| crystal | symmetry | functional | result |
|---|---|---|---|
| ZrTiIr | Pnma | r2SCAN | absorptive part of the interband relative permittivity at 0.5 eV 52; absorptive part of the interband relative permittivity at 0.75 eV 38; absorptive part of the interband relative permittivity at 1 eV 35; absorptive part of the interband relative permittivity at 1.25 eV 30; absorptive part of the interband relative permittivity at 1.5 eV 24; absorptive part of the interband relative permittivity at 2 eV 22 |
| Cu4ZnS4 | No. 121 | r2SCAN | absorptive part of the interband relative permittivity at 0.5 eV 23; absorptive part of the interband relative permittivity at 0.75 eV 5.1; absorptive part of the interband relative permittivity at 1 eV 2.0; absorptive part of the interband relative permittivity at 1.25 eV 0.93; absorptive part of the interband relative permittivity at 1.5 eV 0.45; absorptive part of the interband relative permittivity at 2 eV 0.08 |
| ScPd3Sn2 | No. 65 | r2SCAN | absorptive part of the interband relative permittivity at 0.5 eV 78; absorptive part of the interband relative permittivity at 0.75 eV 56; absorptive part of the interband relative permittivity at 1 eV 37; absorptive part of the interband relative permittivity at 1.25 eV 29; absorptive part of the interband relative permittivity at 1.5 eV 23; absorptive part of the interband relative permittivity at 2 eV 15 |
| LaNi4In6 | I-42m | r2SCAN | absorptive part of the interband relative permittivity at 0.5 eV 24; absorptive part of the interband relative permittivity at 0.75 eV 35; absorptive part of the interband relative permittivity at 1 eV 42; absorptive part of the interband relative permittivity at 1.25 eV 32; absorptive part of the interband relative permittivity at 1.5 eV 26; absorptive part of the interband relative permittivity at 2 eV 33 |
| ZrPdIn5 | P4/mmm | r2SCAN | absorptive part of the interband relative permittivity at 3 eV 17; absorptive part of the interband relative permittivity at 5 eV 6.6 |
| Pt2AgZn6 | No. 12 | r2SCAN | absorptive part of the interband relative permittivity at 0.5 eV 64; absorptive part of the interband relative permittivity at 0.75 eV 53; absorptive part of the interband relative permittivity at 1 eV 38; absorptive part of the interband relative permittivity at 1.25 eV 26; absorptive part of the interband relative permittivity at 1.5 eV 20; absorptive part of the interband relative permittivity at 2 eV 15 |
| YCu6Ge2 | No. 123 | r2SCAN | absorptive part of the interband relative permittivity at 3 eV 9.4; absorptive part of the interband relative permittivity at 5 eV 6.7 |
| YW3B4 | No. 25 | r2SCAN | absorptive part of the interband relative permittivity at 3 eV 16; absorptive part of the interband relative permittivity at 5 eV 11 |
| theta-TaN | P-6m2 | r2SCAN | absorptive part of the interband relative permittivity at 3 eV 13; absorptive part of the interband relative permittivity at 5 eV 9.6 |
| Hf2PdPt | No. 31 | r2SCAN | absorptive part of the interband relative permittivity at 3 eV 10; absorptive part of the interband relative permittivity at 5 eV 12 |
| TaMoIr6 | No. 123 | r2SCAN | absorptive part of the interband relative permittivity at 0.5 eV 24; absorptive part of the interband relative permittivity at 0.75 eV 44; absorptive part of the interband relative permittivity at 1 eV 47; absorptive part of the interband relative permittivity at 1.25 eV 51; absorptive part of the interband relative permittivity at 1.5 eV 44; absorptive part of the interband relative permittivity at 2 eV 41 |
| YNiZn | No. 189 | r2SCAN | absorptive part of the interband relative permittivity at 0.5 eV 110; absorptive part of the interband relative permittivity at 0.75 eV 53; absorptive part of the interband relative permittivity at 1 eV 31; absorptive part of the interband relative permittivity at 1.25 eV 31; absorptive part of the interband relative permittivity at 1.5 eV 20; absorptive part of the interband relative permittivity at 2 eV 16 |
| Y2Ir3Ge | No. 166 | r2SCAN | absorptive part of the interband relative permittivity at 0.5 eV 65; absorptive part of the interband relative permittivity at 0.75 eV 62; absorptive part of the interband relative permittivity at 1 eV 41; absorptive part of the interband relative permittivity at 1.25 eV 30; absorptive part of the interband relative permittivity at 1.5 eV 26; absorptive part of the interband relative permittivity at 2 eV 23 |
| Ca2RuPdN | No. 123 | r2SCAN | absorptive part of the interband relative permittivity at 0.5 eV 36; absorptive part of the interband relative permittivity at 0.75 eV 27; absorptive part of the interband relative permittivity at 1 eV 40; absorptive part of the interband relative permittivity at 1.25 eV 24; absorptive part of the interband relative permittivity at 1.5 eV 13; absorptive part of the interband relative permittivity at 2 eV 7.4 |
| Ca2Pt3ZnSi4 | No. 115 | r2SCAN | absorptive part of the interband relative permittivity at 0.5 eV 59; absorptive part of the interband relative permittivity at 0.75 eV 37; absorptive part of the interband relative permittivity at 1 eV 26; absorptive part of the interband relative permittivity at 1.25 eV 20; absorptive part of the interband relative permittivity at 1.5 eV 20; absorptive part of the interband relative permittivity at 2 eV 12 |
| Zr3Co2Rh | No. 123 | r2SCAN | absorptive part of the interband relative permittivity at 3 eV 17; absorptive part of the interband relative permittivity at 5 eV 13 |
| ScMg2Ag | I4/mmm | r2SCAN | absorptive part of the interband relative permittivity at 0.5 eV 77; absorptive part of the interband relative permittivity at 0.75 eV 56; absorptive part of the interband relative permittivity at 1 eV 38; absorptive part of the interband relative permittivity at 1.25 eV 27; absorptive part of the interband relative permittivity at 1.5 eV 21; absorptive part of the interband relative permittivity at 2 eV 15 |
| La2PdCuGe4 | No. 38 | r2SCAN | absorptive part of the interband relative permittivity at 3 eV 14; absorptive part of the interband relative permittivity at 5 eV 8.1 |
| Y2Rh4Sn3 | No. 64 | r2SCAN | absorptive part of the interband relative permittivity at 0.5 eV 66; absorptive part of the interband relative permittivity at 0.75 eV 51; absorptive part of the interband relative permittivity at 1 eV 37; absorptive part of the interband relative permittivity at 1.25 eV 28; absorptive part of the interband relative permittivity at 1.5 eV 22; absorptive part of the interband relative permittivity at 2 eV 18 |
| Ca2AgGa3Al4 | No. 115 | r2SCAN | absorptive part of the interband relative permittivity at 0.5 eV 31; absorptive part of the interband relative permittivity at 0.75 eV 27; absorptive part of the interband relative permittivity at 1 eV 31; absorptive part of the interband relative permittivity at 1.25 eV 19; absorptive part of the interband relative permittivity at 1.5 eV 27; absorptive part of the interband relative permittivity at 2 eV 24 |
| Ga4Al3 | C2/m | r2SCAN | absorptive part of the interband relative permittivity at 3 eV 7.0; absorptive part of the interband relative permittivity at 5 eV 1.6 |
| YSc3Pd2 | No. 26 | r2SCAN | absorptive part of the interband relative permittivity at 3 eV 9.6; absorptive part of the interband relative permittivity at 5 eV 8.7 |
| Y2MgZn | No. 123 | r2SCAN | absorptive part of the interband relative permittivity at 3 eV 10; absorptive part of the interband relative permittivity at 5 eV 4.8 |
| La2RhGa | No. 11 | r2SCAN | absorptive part of the interband relative permittivity at 3 eV 15; absorptive part of the interband relative permittivity at 5 eV 6.6 |
| NdIr4B4 | No. 86 | r2SCAN | absorptive part of the interband relative permittivity at 3 eV 14; absorptive part of the interband relative permittivity at 5 eV 10 |
| ScCu9Ga2 | No. 166 | r2SCAN | absorptive part of the interband relative permittivity at 0.5 eV 140; absorptive part of the interband relative permittivity at 0.75 eV 68; absorptive part of the interband relative permittivity at 1 eV 49; absorptive part of the interband relative permittivity at 1.25 eV 30; absorptive part of the interband relative permittivity at 1.5 eV 24; absorptive part of the interband relative permittivity at 2 eV 18 |
| LiEu4B3N6 | Im-3m | r2SCAN | absorptive part of the interband relative permittivity at 3 eV 0.61; absorptive part of the interband relative permittivity at 5 eV 3.6 |
| Y3Cu4Al2 | No. 12 | r2SCAN | absorptive part of the interband relative permittivity at 3 eV 7.5; absorptive part of the interband relative permittivity at 5 eV 8.0 |
| PdAuSb4 | No. 14 | r2SCAN | absorptive part of the interband relative permittivity at 0.5 eV 33; absorptive part of the interband relative permittivity at 0.75 eV 20; absorptive part of the interband relative permittivity at 1 eV 27; absorptive part of the interband relative permittivity at 1.25 eV 46; absorptive part of the interband relative permittivity at 1.5 eV 41; absorptive part of the interband relative permittivity at 2 eV 34 |
| PbY5Te4 | No. 87 | r2SCAN+rVV10 | absorptive part of the interband relative permittivity at 0.5 eV 16; absorptive part of the interband relative permittivity at 0.75 eV 4.3; absorptive part of the interband relative permittivity at 1 eV 2.1; absorptive part of the interband relative permittivity at 1.25 eV 2.0; absorptive part of the interband relative permittivity at 1.5 eV 2.9; absorptive part of the interband relative permittivity at 2 eV 8.0 |
| CaScHfPt2 | No. 119 | r2SCAN | absorptive part of the interband relative permittivity at 3 eV 5.8; absorptive part of the interband relative permittivity at 5 eV 9.1 |
| PdAuZnIn | F-43m | r2SCAN | absorptive part of the interband relative permittivity at 0.5 eV 26; absorptive part of the interband relative permittivity at 0.75 eV 5.9; absorptive part of the interband relative permittivity at 1 eV 2.4; absorptive part of the interband relative permittivity at 1.25 eV 1.2; absorptive part of the interband relative permittivity at 1.5 eV 0.73; absorptive part of the interband relative permittivity at 2 eV 3.6 |